Calculated properties

* amorphous Al2O3 on amorphous InGaZn4O7, added N atom (bonded to 4 Zn at 1.93 to 2.15 Å; 2.2 Å into the amorphous InGaZn4O7 from the interface) at an O vacancy with added N (charge 0; spin moment 1 μB; 2.2 Å into the amorphous InGaZn4O7 from the interface) in a stack: HSE06 hybrid DFT (remark: one small model of the interface) ground-state IAO charge of N -1.39 e
* Al2O3 on (0001) GaN, N atom (bonded to 2 N at 1.26 to 1.39 Å with an angle of 120°; 0.7 Å from the defect's centre; 4.4 Å into the GaN from the interface at the N face (000-1) of GaN) at a Ga vacancy (charge +3; 4.2 Å into the GaN from the interface at the N face (000-1) of GaN) in a stack: HSE06 hybrid DFT (remark: one small model of the interface; the glass has partly ordered; atoms move off their sites) ground-state IAO charge of N 0.10 e